Q: What does GGA-PBE give for a neutral B interstitial defect (Bᵢ) in NaCl-type lutetium monosulfide (32-atom cell, Lu-rich) (remark: doubtful)?
A: The formation energy is 3.42 eV.